Relaxed structures from a DFT study of S on O's site near the interface of amorphous HfO2 on monolayer WS2

They can include metastable forms and reference structures, such as a clean host or a free molecule. Learned potentials proposed many of the starting structures, and made any amorphous part.

A periodic cell (H8Hf46O95S33W16, charge +2), relaxed in r2SCAN+rVV10:
198
Lattice="12.6808 0 0 0 10.9819 0 0 0 19.6542" pbc="T T T"
S 2.154 1.099 1.549
S 8.41 1.119 1.52
S 11.631 1.104 1.47
S 0.567 3.845 1.494
S 10.012 3.856 1.482
S 2.155 6.597 1.543
S 11.625 6.589 1.469
S 0.561 9.336 1.492
S 10.025 9.342 1.499
S 3.728 3.858 1.611
S 6.818 3.882 1.592
S 8.402 6.606 1.554
S 6.84 9.345 1.589
S 3.722 9.357 1.596
S 5.275 1.127 1.655
S 5.271 6.626 1.667
W 10.041 0.2 3.038
W 11.623 2.944 3.03
W 11.631 8.424 3.036
W 0.522 0.185 3.061
W 6.901 0.186 3.146
W 2.111 2.931 3.12
W 8.448 2.957 3.082
W 0.529 5.678 3.054
W 10.034 5.688 3.051
W 2.111 8.424 3.111
W 8.459 8.432 3.111
W 3.677 0.176 3.185
W 5.291 2.973 3.211
W 3.682 5.686 3.175
W 6.87 5.698 3.177
W 5.279 8.445 3.196
S 8.52 1.138 4.637
S 11.603 1.128 4.591
S 0.492 3.856 4.625
S 10.06 3.863 4.616
S 11.62 6.592 4.59
S 0.496 9.339 4.629
S 10.077 9.351 4.617
S 2.049 1.093 4.667
S 5.337 1.099 4.726
S 3.649 3.858 4.744
S 6.918 3.871 4.731
S 2.053 6.599 4.679
S 5.269 6.601 4.749
S 8.502 6.609 4.683
S 3.654 9.321 4.736
S 6.913 9.34 4.718
S 5.955 0.985 6.729
H 8.25 10.452 6.79
H 8.928 3.53 7.196
H 10.852 7.357 7.186
H 6.077 5.563 7.303
O 11.705 10.649 7.308
O 2.248 2.024 7.36
O 11.811 2.6 7.384
O 8.972 10.723 7.364
Hf 10.516 1.175 7.52
O 6.604 6.351 7.497
O 11.767 7.486 7.468
O 3.459 6.635 7.615
O 1.372 4.792 7.654
O 5.136 3.915 7.864
O 1.556 9.63 7.851
O 8.766 2.957 7.965
O 3.963 9.977 8.022
Hf 3.381 4.751 8.32
Hf 2.431 0.373 8.371
Hf 0.781 2.929 8.405
O 10.793 4.989 8.352
O 7.374 8.93 8.476
Hf 12.306 9.23 8.47
Hf 12.549 5.837 8.617
Hf 2.989 8.19 8.644
Hf 6.605 2.879 8.676
Hf 5.758 10.04 8.82
O 6.977 0.768 9.062
O 1.077 7.487 9.095
O 0.673 1.113 9.312
Hf 7.016 6.964 9.287
O 10.194 0.746 9.414
O 8.965 6.518 9.438
Hf 8.859 10.057 9.404
O 5.092 8.073 9.514
O 10.453 8.903 9.487
O 2.698 3.286 9.634
O 7.267 4.633 9.573
Hf 9.422 4.48 9.656
O 0.318 4.285 9.964
O 3.461 5.639 10.17
O 2.858 0.275 10.32
O 5.672 2.676 10.429
O 0.253 9.709 10.37
O 11.918 6.597 10.467
O 10.84 3.241 10.65
O 5.493 10.568 10.698
O 8.218 2.697 10.837
O 2.844 8.361 10.755
O 8.189 8.579 10.878
Hf 9.965 7.407 11.035
O 8.473 0.042 11.217
O 6.258 6.294 11.154
Hf 0.645 7.938 11.227
Hf 0.857 0.59 11.263
Hf 9.973 1.609 11.297
Hf 4.38 7.037 11.345
Hf 6.682 1.133 11.402
Hf 2.671 4.083 11.484
O 10.009 5.397 11.455
Hf 6.567 4.237 11.606
Hf 11.942 4.732 11.712
Hf 3.762 10.27 11.848
O 1.256 5.556 11.976
O 1.509 2.38 12.12
O 11.724 0.805 12.175
O 11.419 8.326 12.166
O 4.621 4.333 12.302
O 4.976 8.696 12.496
O 1.835 10.358 12.532
Hf 7.98 9.377 12.776
O 4.444 0.796 12.858
O 6.623 2.536 12.995
O 7.947 4.763 13.035
O 9.043 7.478 13.03
O 1.299 7.988 13.069
O 3.516 6.629 13.161
O 6.888 10.973 13.183
O 9.517 1.79 13.262
O 12.061 3.653 13.423
O 9.692 9.931 13.488
O 2.523 4.127 13.705
O 11.954 6.231 13.677
Hf 1.54 6.168 14.036
Hf 10.817 8.033 14.109
Hf 10.898 0.463 14.156
Hf 1.091 2.683 14.2
O 5.774 6.045 14.214
Hf 8.293 3.115 14.292
Hf 7.81 6.379 14.417
Hf 4.782 7.849 14.364
O 6.937 8.405 14.407
Hf 1.36 9.549 14.432
Hf 5.65 0.983 14.457
Hf 4.387 4.565 14.481
O 11.996 9.705 14.56
O 1.505 0.643 14.707
O 3.321 9.207 14.857
O 4.509 2.571 15.124
Hf 11.318 4.869 15.214
O 9.747 6.251 15.158
O 12.199 1.834 15.371
O 0.698 4.659 15.374
O 1.111 7.633 15.41
O 7.258 1.873 15.509
O 9.938 3.347 15.467
O 7.554 4.616 15.513
O 3.192 5.934 15.501
O 5.46 10.401 15.675
O 9.912 0.636 15.826
O 9.682 8.802 15.888
O 2.018 2.696 16.158
O 11.732 6.657 16.422
O 5.003 7.905 16.386
O 7.609 7.019 16.495
O 5.033 4.564 16.605
Hf 6.836 8.982 16.622
O 1.403 9.763 16.673
Hf 1.044 0.813 16.758
Hf 3.658 9.607 16.884
Hf 10.977 2.173 17.065
Hf 3.993 2.562 17.118
Hf 9.916 7.204 17.133
O 11.569 4.178 17.195
O 7.836 10.614 17.164
O 3.107 0.626 17.334
Hf 6.964 5.146 17.337
Hf 0.571 7.828 17.286
O 11.823 0.204 17.415
Hf 0.973 4.077 17.352
Hf 10.013 10.271 17.385
Hf 7.513 1.639 17.484
Hf 3.543 6.08 17.477
O 2.827 8.006 17.835
O 5.576 1.677 17.92
O 1.363 6.027 17.886
O 0.291 2.294 18.049
O 11.346 8.552 17.968
O 7.624 3.514 18.126
O 2.999 4.101 18.093
O 9.511 1.344 18.218
O 8.938 5.724 18.224
O 5.418 9.535 18.183
O 8.691 8.606 18.288
O 5.426 6.17 18.494
H 9.329 4.929 18.609
H 5.611 10.399 18.577
H 5.59 6.965 19.016
H 8.588 8.432 19.229

A periodic cell (H8Hf46O95S33W16, charge +3, net moment 1 μB), relaxed in r2SCAN+rVV10:
198
Lattice="12.6808 0 0 0 10.9819 0 0 0 19.6542" pbc="T T T"
S 2.181 1.09 1.539
S 8.446 1.11 1.514
S 11.66 1.095 1.466
S 0.595 3.837 1.492
S 10.043 3.849 1.483
S 2.184 6.589 1.543
S 11.653 6.582 1.475
S 0.587 9.325 1.494
S 10.056 9.332 1.5
S 5.306 1.118 1.645
S 3.758 3.853 1.603
S 6.85 3.877 1.585
S 8.435 6.598 1.556
S 3.75 9.345 1.589
S 6.872 9.333 1.579
S 5.303 6.614 1.658
W 10.072 0.19 3.034
W 11.653 2.933 3.024
W 11.658 8.416 3.037
W 0.551 0.178 3.053
W 6.931 0.175 3.13
W 2.143 2.92 3.109
W 8.474 2.948 3.073
W 0.558 5.67 3.052
W 10.062 5.68 3.051
W 2.139 8.415 3.107
W 8.488 8.427 3.108
W 3.707 0.168 3.169
W 5.32 2.966 3.195
W 3.716 5.679 3.168
W 6.896 5.692 3.171
W 5.309 8.436 3.184
S 8.542 1.126 4.621
S 11.637 1.117 4.583
S 0.525 3.841 4.614
S 10.088 3.85 4.607
S 11.65 6.584 4.585
S 0.526 9.334 4.62
S 10.103 9.347 4.615
S 2.086 1.086 4.653
S 5.369 1.089 4.711
S 3.683 3.846 4.729
S 6.943 3.86 4.719
S 2.089 6.589 4.67
S 5.302 6.597 4.739
S 8.527 6.602 4.678
S 3.689 9.318 4.721
S 6.939 9.336 4.705
S 5.977 0.974 6.725
H 8.111 10.814 6.911
H 8.95 3.518 7.223
H 10.808 7.337 7.244
O 2.242 2.001 7.341
H 6.079 5.546 7.321
O 11.682 10.626 7.297
O 8.97 10.766 7.349
O 11.822 2.606 7.357
O 6.603 6.344 7.49
O 11.741 7.47 7.462
Hf 10.537 1.175 7.58
O 1.371 4.79 7.645
O 3.452 6.636 7.595
O 1.542 9.618 7.837
O 5.132 3.909 7.856
O 8.773 2.937 7.982
O 3.952 9.971 8.011
Hf 3.38 4.756 8.32
Hf 2.413 0.357 8.37
Hf 0.787 2.926 8.396
O 10.777 4.979 8.35
O 7.368 8.928 8.474
Hf 12.294 9.212 8.47
Hf 12.537 5.825 8.618
Hf 2.977 8.181 8.64
Hf 6.597 2.88 8.691
Hf 5.741 10.019 8.827
O 6.949 0.765 9.016
O 1.064 7.48 9.084
O 0.656 1.11 9.304
Hf 7.012 6.961 9.287
O 8.959 6.515 9.44
Hf 8.852 10.051 9.403
O 10.224 0.716 9.458
O 5.081 8.065 9.509
O 10.439 8.891 9.477
O 2.689 3.285 9.62
O 7.259 4.633 9.575
Hf 9.413 4.477 9.665
O 0.304 4.273 9.957
O 3.451 5.641 10.161
O 2.846 0.271 10.316
O 5.656 2.676 10.435
O 0.245 9.702 10.365
O 11.909 6.59 10.463
O 10.823 3.233 10.657
O 5.49 10.562 10.697
O 8.195 2.69 10.842
O 2.834 8.358 10.751
O 8.185 8.577 10.877
Hf 9.957 7.403 11.039
O 8.44 0.043 11.206
O 6.25 6.296 11.153
Hf 0.637 7.93 11.227
Hf 0.838 0.588 11.262
Hf 9.952 1.607 11.317
Hf 4.37 7.034 11.348
Hf 6.651 1.135 11.428
Hf 2.66 4.077 11.48
O 10.001 5.393 11.46
Hf 6.557 4.242 11.614
Hf 11.934 4.725 11.713
Hf 3.752 10.273 11.846
O 1.249 5.553 11.969
O 1.498 2.379 12.115
O 11.714 0.807 12.188
O 11.412 8.323 12.165
O 4.608 4.344 12.298
O 4.964 8.697 12.493
O 1.828 10.367 12.534
O 4.471 0.806 12.831
Hf 7.972 9.379 12.776
O 6.607 2.547 13.01
O 7.938 4.766 13.041
O 9.034 7.481 13.032
O 1.29 7.991 13.067
O 3.505 6.631 13.165
O 6.895 10.98 13.204
O 9.502 1.787 13.277
O 12.05 3.65 13.425
O 9.686 9.931 13.486
O 2.513 4.124 13.7
O 11.946 6.229 13.672
Hf 1.531 6.168 14.034
Hf 10.811 8.032 14.11
Hf 10.89 0.46 14.166
Hf 1.082 2.683 14.2
O 5.763 6.045 14.218
Hf 8.283 3.12 14.302
Hf 7.799 6.383 14.42
Hf 4.773 7.851 14.363
O 6.926 8.41 14.406
Hf 1.354 9.551 14.431
Hf 5.642 0.99 14.465
Hf 4.376 4.565 14.481
O 11.988 9.702 14.569
O 1.497 0.646 14.711
O 3.318 9.22 14.854
O 4.497 2.573 15.131
Hf 11.31 4.872 15.211
O 9.736 6.253 15.16
O 12.191 1.835 15.38
O 0.689 4.66 15.373
O 1.119 7.634 15.408
O 7.245 1.88 15.519
O 9.93 3.35 15.475
O 7.546 4.622 15.524
O 3.18 5.925 15.505
O 5.454 10.413 15.689
O 9.901 0.64 15.837
O 9.665 8.81 15.896
O 2.01 2.699 16.163
O 11.723 6.676 16.402
O 4.996 7.912 16.384
O 7.598 7.027 16.5
O 5.022 4.565 16.62
Hf 6.832 8.993 16.613
O 1.396 9.766 16.674
Hf 1.034 0.816 16.762
Hf 3.65 9.61 16.884
Hf 10.968 2.18 17.07
Hf 3.982 2.564 17.127
Hf 9.906 7.207 17.131
O 11.56 4.189 17.198
O 7.825 10.621 17.19
O 3.097 0.628 17.345
Hf 6.947 5.157 17.34
Hf 0.563 7.833 17.28
O 11.813 0.209 17.429
Hf 0.963 4.082 17.35
Hf 10.004 10.274 17.391
Hf 7.502 1.649 17.491
Hf 3.53 6.08 17.477
O 2.822 8.009 17.841
O 5.566 1.682 17.938
O 1.349 6.031 17.892
O 11.341 8.549 17.977
O 0.282 2.303 18.059
O 7.601 3.526 18.146
O 2.987 4.103 18.107
O 9.501 1.36 18.231
O 8.929 5.731 18.235
O 5.415 9.525 18.192
O 8.69 8.608 18.298
O 5.412 6.211 18.503
H 9.32 4.918 18.579
H 5.615 10.393 18.574
H 5.573 7.082 18.889
H 8.582 8.41 19.234

A periodic cell (H8Hf46O95S33W16, charge +4), relaxed in r2SCAN+rVV10:
198
Lattice="12.6808 0 0 0 10.9819 0 0 0 19.6542" pbc="T T T"
S 1.665 1.095 1.529
S 7.964 1.098 1.475
S 11.177 1.1 1.491
S 0.096 3.843 1.505
S 9.574 3.841 1.48
S 6.369 3.856 1.528
S 1.677 6.584 1.547
S 7.96 6.589 1.512
S 11.173 6.581 1.48
S 0.097 9.328 1.497
S 6.389 9.323 1.549
S 9.586 9.331 1.506
S 4.803 1.102 1.555
S 3.241 3.846 1.582
S 4.791 6.595 1.605
S 3.25 9.334 1.558
W 9.571 0.189 3.026
W 7.981 2.934 3.037
W 11.166 2.939 3.042
W 9.57 5.676 3.034
W 11.179 8.412 3.039
W 0.063 0.173 3.063
W 3.227 0.178 3.116
W 6.409 0.182 3.081
W 1.647 2.919 3.106
W 4.821 2.928 3.123
W 0.065 5.671 3.067
W 3.228 5.671 3.146
W 6.403 5.676 3.105
W 1.652 8.414 3.097
W 4.82 8.42 3.136
W 7.991 8.415 3.075
S 1.616 1.081 4.64
S 8.012 1.111 4.581
S 11.134 1.107 4.597
S 0.045 3.848 4.625
S 6.435 3.837 4.648
S 9.577 3.849 4.595
S 8.016 6.589 4.63
S 11.145 6.583 4.589
S 0.053 9.327 4.619
S 9.6 9.334 4.586
S 4.835 1.087 4.665
S 3.228 3.828 4.692
S 1.621 6.588 4.666
S 4.835 6.583 4.689
S 3.222 9.328 4.676
S 6.436 9.341 4.66
H 8.597 10.279 6.728
H 9.058 3.532 7.232
H 11.003 7.271 7.244
S 6.352 0.883 7.309
O 2.407 1.915 7.308
O 12.023 2.557 7.344
H 6.209 5.581 7.314
O 11.927 10.604 7.317
O 9.187 10.718 7.345
O 6.733 6.375 7.503
O 3.568 6.63 7.508
O 11.934 7.412 7.461
Hf 10.753 1.117 7.559
O 1.518 4.743 7.627
O 5.312 3.967 7.837
O 1.709 9.543 7.859
O 8.88 2.999 8.025
O 4.102 9.849 7.98
Hf 3.536 4.771 8.27
Hf 2.599 0.279 8.351
Hf 0.995 2.87 8.384
O 10.973 4.921 8.378
O 7.55 8.903 8.456
Hf 12.472 9.157 8.498
Hf 0.033 5.779 8.634
Hf 3.132 8.096 8.676
O 7.22 0.741 8.83
Hf 6.741 2.972 8.751
Hf 5.861 9.881 8.86
O 1.218 7.434 9.119
O 0.849 1.074 9.309
Hf 7.192 6.943 9.31
O 10.356 0.707 9.446
O 9.149 6.509 9.421
Hf 9.019 10.028 9.401
O 5.239 8.013 9.532
O 10.61 8.876 9.483
O 2.898 3.276 9.568
O 7.394 4.705 9.624
Hf 9.57 4.475 9.672
O 0.555 4.237 10.021
O 3.54 5.714 10.074
O 3.029 0.22 10.294
O 0.425 9.667 10.387
O 5.803 2.675 10.464
O 12.049 6.557 10.466
O 10.976 3.231 10.656
O 5.688 10.621 10.66
O 8.315 2.711 10.847
O 3.008 8.325 10.81
O 8.35 8.58 10.873
Hf 10.114 7.395 11.049
O 8.509 0.074 11.163
O 6.438 6.344 11.203
Hf 0.996 0.559 11.264
Hf 10.078 1.608 11.3
Hf 0.8 7.878 11.254
Hf 2.707 4.091 11.405
Hf 4.509 6.933 11.421
O 10.14 5.385 11.482
Hf 6.751 1.173 11.561
Hf 6.695 4.297 11.648
Hf 12.071 4.722 11.724
Hf 3.929 10.241 11.823
O 1.393 5.627 11.971
O 1.649 2.377 12.096
O 11.858 0.812 12.162
O 4.699 4.537 12.193
O 11.567 8.31 12.161
O 5.161 8.684 12.465
O 2.039 10.4 12.555
O 4.738 0.784 12.791
Hf 8.12 9.398 12.779
O 9.182 7.504 13.041
O 6.691 2.635 13.068
O 8.091 4.787 13.059
O 1.417 8.024 13.096
O 7.124 0.059 13.3
O 9.634 1.81 13.26
O 3.644 6.697 13.267
O 12.207 3.656 13.426
O 9.846 9.956 13.446
O 2.663 4.14 13.657
O 12.096 6.24 13.685
Hf 1.672 6.191 14.059
Hf 10.965 8.054 14.106
Hf 11.04 0.488 14.151
Hf 1.245 2.699 14.201
O 5.906 6.076 14.225
Hf 8.43 3.142 14.326
Hf 7.951 6.404 14.432
Hf 4.961 7.923 14.375
O 7.094 8.441 14.424
Hf 1.509 9.577 14.444
Hf 5.786 1.008 14.525
Hf 4.504 4.607 14.489
O 12.139 9.733 14.558
O 1.658 0.67 14.719
O 3.471 9.241 14.867
O 4.626 2.598 15.131
Hf 11.458 4.887 15.219
O 9.89 6.271 15.165
O 12.346 1.852 15.38
O 0.833 4.665 15.368
O 1.277 7.653 15.433
O 10.082 3.363 15.478
O 7.705 4.644 15.542
O 7.384 1.912 15.551
O 3.274 5.857 15.557
O 5.59 10.4 15.691
O 10.056 0.66 15.826
O 9.826 8.829 15.881
O 2.163 2.721 16.168
O 11.876 6.688 16.421
O 5.139 7.913 16.404
O 7.746 7.04 16.5
O 5.179 4.588 16.631
Hf 6.987 9.007 16.645
O 1.539 9.784 16.687
Hf 1.182 0.837 16.77
Hf 3.786 9.621 16.901
Hf 11.12 2.197 17.071
Hf 4.124 2.589 17.136
Hf 10.05 7.223 17.128
O 11.71 4.204 17.201
O 7.97 10.657 17.168
Hf 1.113 4.105 17.348
Hf 0.706 7.846 17.297
O 11.957 0.23 17.436
O 3.243 0.647 17.352
Hf 7.097 5.179 17.358
Hf 10.145 10.297 17.372
Hf 7.647 1.678 17.527
Hf 3.686 6.094 17.5
O 5.703 1.686 17.946
O 1.495 6.046 17.912
O 2.964 8.022 17.864
O 11.46 8.568 17.989
O 0.434 2.325 18.063
O 3.141 4.119 18.127
O 9.645 1.381 18.236
O 7.734 3.554 18.189
O 8.78 8.626 18.25
O 5.55 9.575 18.195
O 9.075 5.768 18.262
O 5.585 6.233 18.536
H 5.734 10.467 18.532
H 9.467 4.955 18.605
H 5.744 7.111 18.907
H 8.665 8.443 19.187

A periodic cell (H8Hf46O95S33W16, charge +2), relaxed in r2SCAN+rVV10:
198
Lattice="12.6808 0 0 0 10.9819 0 0 0 19.6542" pbc="T T T"
S 4.269 1.324 1.433
S 5.867 4.068 1.423
S 4.247 6.836 1.441
S 2.686 9.576 1.446
S 1.086 1.33 1.48
S 7.466 1.334 1.459
S 10.633 1.345 1.535
S 2.658 4.068 1.461
S 9.061 4.072 1.493
S 12.197 4.071 1.489
S 1.093 6.829 1.456
S 7.475 6.837 1.458
S 10.625 6.822 1.474
S 5.867 9.573 1.476
S 9.042 9.6 1.508
S 12.204 9.589 1.47
W 2.688 0.417 3.016
W 5.86 0.424 3.015
W 4.271 3.16 2.99
W 7.444 3.169 3.019
W 2.687 5.906 3.011
W 5.857 5.915 2.976
W 9.035 5.91 3.04
W 12.211 5.912 3.039
W 1.112 8.654 3.021
W 4.272 8.661 3.014
W 7.436 8.653 3.034
W 10.635 8.651 3.034
W 9.027 0.435 3.066
W 12.215 0.409 3.071
W 1.104 3.158 3.052
W 10.629 3.178 3.084
S 5.838 4.106 4.526
S 1.125 1.322 4.61
S 4.271 1.336 4.559
S 7.419 1.35 4.601
S 2.718 4.081 4.585
S 9.008 4.087 4.615
S 12.224 4.104 4.625
S 1.131 6.824 4.589
S 4.286 6.819 4.552
S 7.421 6.814 4.582
S 10.618 6.824 4.599
S 9.024 9.547 4.575
S 12.221 9.539 4.594
S 2.699 9.57 4.585
S 5.851 9.576 4.593
S 10.618 1.332 4.655
H 9.045 10.147 6.638
H 11.413 7.289 6.936
O 6.835 3.378 7.077
H 9.238 3.32 7.226
O 2.571 1.909 7.258
S 5.226 2.852 7.325
O 12.128 10.624 7.336
O 12.237 2.552 7.385
O 12.24 7.422 7.42
O 9.345 10.689 7.38
O 3.547 6.79 7.505
Hf 10.927 1.134 7.551
H 6.436 4.997 7.575
O 1.774 4.809 7.684
O 5.945 5.724 8.03
O 1.932 9.624 7.957
O 4.403 9.993 7.985
O 9.312 2.821 8.06
Hf 3.809 4.948 8.246
Hf 1.233 2.906 8.342
Hf 2.849 0.347 8.376
O 11.208 4.946 8.42
O 7.692 8.697 8.44
Hf 12.646 9.178 8.499
Hf 0.26 5.816 8.645
Hf 3.294 8.199 8.74
Hf 7.254 2.537 8.875
Hf 6.112 9.832 8.912
O 7.382 0.504 9.017
O 1.385 7.493 9.183
O 1.117 1.144 9.346
Hf 7.222 6.754 9.319
O 10.536 0.627 9.446
O 9.21 6.425 9.395
O 10.776 8.803 9.449
Hf 9.161 9.968 9.386
O 3.173 3.336 9.493
O 7.63 4.516 9.634
O 5.388 7.974 9.552
Hf 9.792 4.42 9.668
O 0.812 4.222 10.063
O 3.667 5.763 10.076
O 3.235 0.172 10.342
O 0.559 9.686 10.404
O 6.026 2.545 10.516
O 12.23 6.528 10.477
O 8.546 2.523 10.741
O 11.189 3.181 10.678
O 5.86 10.444 10.759
O 3.178 8.309 10.886
O 8.5 8.511 10.866
Hf 10.256 7.346 10.999
O 6.594 6.254 11.174
O 8.776 10.927 11.248
Hf 1.205 0.534 11.267
Hf 10.317 1.514 11.291
Hf 2.826 4.065 11.336
Hf 0.93 7.889 11.279
Hf 6.955 1.012 11.55
O 10.317 5.344 11.452
Hf 4.659 6.88 11.468
Hf 6.822 4.162 11.617
Hf 12.258 4.697 11.734
Hf 4.09 10.16 11.879
O 1.558 5.616 11.989
O 1.845 2.349 12.087
O 4.848 4.513 12.15
O 11.694 8.271 12.144
O 12.072 0.76 12.187
O 5.34 8.597 12.499
O 2.186 10.343 12.576
O 4.907 0.703 12.831
Hf 8.315 9.322 12.782
O 6.904 2.526 13.036
O 8.245 4.702 13.023
O 9.347 7.426 13.02
O 1.558 7.976 13.121
O 9.823 1.748 13.243
O 3.799 6.648 13.303
O 7.304 10.946 13.325
O 12.391 3.61 13.42
O 10.029 9.877 13.482
O 2.826 4.105 13.649
O 12.251 6.186 13.682
Hf 1.835 6.14 14.071
Hf 11.117 7.998 14.104
Hf 11.222 0.43 14.155
Hf 1.422 2.655 14.196
O 6.07 6.016 14.2
Hf 8.602 3.071 14.305
Hf 8.12 6.323 14.415
Hf 5.143 7.868 14.409
O 7.277 8.356 14.435
Hf 5.97 0.934 14.533
Hf 4.655 4.564 14.494
Hf 1.665 9.522 14.466
O 12.303 9.67 14.563
O 1.825 0.618 14.718
O 3.624 9.163 14.871
O 4.804 2.542 15.105
Hf 11.624 4.827 15.227
O 10.06 6.212 15.159
O 12.514 1.8 15.369
O 1 4.61 15.369
O 1.417 7.594 15.45
O 7.569 1.847 15.544
O 10.254 3.303 15.462
O 7.872 4.574 15.516
O 3.432 5.801 15.576
O 5.753 10.287 15.644
O 10.228 0.597 15.814
O 10.007 8.751 15.875
O 2.335 2.669 16.151
O 5.303 7.826 16.43
O 12.043 6.593 16.459
O 7.921 6.964 16.493
O 5.348 4.532 16.594
Hf 7.157 8.924 16.656
O 1.695 9.73 16.691
Hf 1.351 0.785 16.765
Hf 3.951 9.561 16.903
Hf 11.287 2.134 17.066
Hf 4.296 2.531 17.113
Hf 10.22 7.155 17.139
O 8.143 10.581 17.127
O 11.881 4.131 17.194
O 3.409 0.588 17.32
Hf 1.291 4.048 17.348
Hf 7.266 5.108 17.349
Hf 0.875 7.78 17.321
O 12.125 0.176 17.422
Hf 10.317 10.231 17.361
Hf 7.813 1.6 17.526
Hf 3.86 6.043 17.525
O 3.115 7.969 17.847
O 5.861 1.589 17.885
O 1.679 5.979 17.921
O 0.608 2.269 18.044
O 11.635 8.515 17.967
O 3.324 4.052 18.099
O 5.717 9.551 18.149
O 9.805 1.309 18.205
O 7.886 3.473 18.155
O 9.224 5.689 18.239
O 8.969 8.564 18.238
O 5.747 6.092 18.534
H 5.886 10.444 18.492
H 9.603 4.924 18.688
H 5.937 6.777 19.185
H 8.855 8.479 19.193

A periodic cell (H8Hf46O95S33W16, charge +1, net moment 1 μB), relaxed in r2SCAN+rVV10:
198
Lattice="12.6808 0 0 0 10.9819 0 0 0 19.6542" pbc="T T T"
S 1.478 1.369 1.503
S 4.623 1.375 1.51
S 7.79 1.368 1.459
S 11 1.373 1.486
S 3.053 4.114 1.543
S 6.203 4.113 1.492
S 9.407 4.096 1.475
S 12.588 4.103 1.493
S 10.994 6.84 1.453
S 1.486 6.853 1.504
S 4.611 6.873 1.543
S 7.791 6.851 1.468
S 3.066 9.612 1.504
S 6.212 9.609 1.505
S 9.408 9.616 1.468
S 12.597 9.605 1.462
W 9.39 0.459 3.017
W 7.808 3.198 3.029
W 9.392 5.941 3.017
W 12.571 5.939 3.048
W 7.809 8.684 3.029
W 11.001 8.679 3.007
W 3.046 0.45 3.078
W 12.57 0.438 3.051
W 6.226 0.455 3.059
W 1.468 3.191 3.089
W 4.644 3.201 3.086
W 10.989 3.201 3.054
W 3.051 5.944 3.1
W 6.225 5.946 3.059
W 1.477 8.684 3.056
W 4.642 8.698 3.084
S 1.441 1.347 4.628
S 4.642 1.361 4.623
S 7.826 1.374 4.591
S 10.954 1.355 4.606
S 6.249 4.119 4.623
S 9.39 4.121 4.598
S 12.556 4.125 4.629
S 1.455 6.862 4.64
S 4.658 6.862 4.645
S 7.825 6.864 4.597
S 10.963 6.857 4.573
S 3.047 9.598 4.642
S 6.25 9.602 4.626
S 9.41 9.588 4.554
S 12.564 9.579 4.592
S 3.06 4.11 4.666
H 8.75 10.211 6.706
H 11.176 7.258 7.064
S 5.804 0.976 7.19
H 9.088 3.474 7.198
O 2.45 1.897 7.293
H 6.277 5.491 7.345
O 11.888 10.588 7.316
O 12.071 2.533 7.362
O 12.054 7.39 7.444
O 9.128 10.78 7.382
Hf 10.742 1.139 7.539
O 6.753 6.319 7.515
O 1.576 4.701 7.645
O 3.631 6.572 7.559
O 5.391 3.927 7.875
O 1.769 9.564 7.909
O 8.957 2.908 7.979
O 4.171 9.751 8.021
Hf 2.747 0.27 8.343
Hf 3.607 4.704 8.268
Hf 1.048 2.819 8.377
O 11.039 4.896 8.404
O 7.571 8.886 8.491
Hf 12.515 9.162 8.47
Hf 0.105 5.751 8.633
Hf 6.801 2.785 8.694
Hf 3.214 8.055 8.709
Hf 5.957 9.993 8.856
O 1.277 7.408 9.133
O 7.36 0.651 9.242
O 0.938 1.025 9.298
Hf 7.205 6.919 9.299
O 10.413 0.716 9.442
O 9.169 6.455 9.427
Hf 9.044 10.052 9.421
O 10.644 8.85 9.463
O 2.974 3.196 9.571
O 7.465 4.584 9.598
O 5.288 7.971 9.583
Hf 9.614 4.423 9.679
O 0.658 4.211 10.04
O 3.59 5.629 10.097
O 3.072 0.15 10.316
O 0.432 9.63 10.379
O 5.901 2.594 10.452
O 12.11 6.524 10.471
O 11.089 3.205 10.649
O 5.68 10.556 10.735
O 3.04 8.243 10.844
O 8.469 2.665 10.872
O 8.39 8.541 10.882
Hf 10.16 7.362 11.011
Hf 1.071 0.491 11.241
O 6.496 6.244 11.185
Hf 0.849 7.86 11.245
Hf 10.222 1.573 11.317
O 8.764 10.958 11.298
Hf 6.962 1.065 11.398
Hf 2.746 4.03 11.388
Hf 4.581 6.861 11.409
O 10.194 5.345 11.467
Hf 6.753 4.186 11.599
Hf 12.131 4.693 11.724
Hf 3.958 10.137 11.849
O 1.44 5.562 11.99
O 1.7 2.304 12.09
O 11.946 0.741 12.195
O 4.765 4.434 12.2
O 11.602 8.259 12.169
O 5.211 8.588 12.48
O 2.015 10.262 12.529
Hf 8.188 9.317 12.786
O 4.509 0.624 12.992
O 6.773 2.477 12.998
O 8.127 4.69 13.047
O 9.229 7.414 13.028
O 1.449 7.921 13.108
O 7.066 10.91 13.175
O 9.724 1.733 13.281
O 3.7 6.603 13.267
O 12.253 3.585 13.414
O 9.89 9.858 13.524
O 2.706 4.059 13.649
O 12.13 6.159 13.69
Hf 1.722 6.105 14.058
Hf 11 7.968 14.106
Hf 11.102 0.395 14.164
Hf 1.286 2.614 14.176
O 5.959 6.003 14.221
Hf 8.467 3.039 14.302
Hf 5.813 0.903 14.448
Hf 8.002 6.307 14.418
Hf 5.015 7.842 14.376
O 7.157 8.349 14.429
Hf 1.544 9.481 14.438
Hf 4.552 4.536 14.462
O 12.183 9.631 14.582
O 1.676 0.573 14.698
O 3.496 9.123 14.872
O 4.714 2.542 15.105
Hf 11.499 4.795 15.221
O 9.94 6.189 15.167
O 12.388 1.776 15.373
O 0.877 4.576 15.359
O 1.299 7.559 15.44
O 7.444 1.803 15.521
O 10.118 3.281 15.478
O 7.751 4.549 15.521
O 3.318 5.773 15.553
O 5.65 10.284 15.641
O 10.11 0.568 15.832
O 9.875 8.732 15.897
O 2.216 2.627 16.133
O 5.186 7.811 16.409
O 11.924 6.568 16.458
O 7.796 6.945 16.494
O 5.232 4.52 16.606
Hf 7.032 8.909 16.637
O 1.583 9.697 16.69
Hf 1.232 0.749 16.751
Hf 3.834 9.529 16.888
Hf 11.165 2.105 17.07
Hf 4.186 2.501 17.092
Hf 10.102 7.133 17.14
O 11.765 4.103 17.195
O 8.022 10.553 17.159
O 3.297 0.56 17.308
Hf 1.174 4.011 17.331
Hf 7.149 5.084 17.346
Hf 0.76 7.75 17.308
O 12.009 0.146 17.43
Hf 10.197 10.205 17.385
Hf 7.696 1.579 17.497
Hf 3.745 6.005 17.496
O 3.006 7.932 17.845
O 5.752 1.589 17.899
O 1.561 5.944 17.907
O 0.497 2.234 18.042
O 11.522 8.488 17.977
O 7.788 3.452 18.149
O 3.2 4.016 18.085
O 9.688 1.285 18.219
O 5.59 9.505 18.157
O 9.109 5.677 18.253
O 8.847 8.531 18.259
O 5.63 6.085 18.534
H 5.771 10.39 18.513
H 9.488 4.895 18.671
H 5.796 6.85 19.097
H 8.719 8.363 19.199
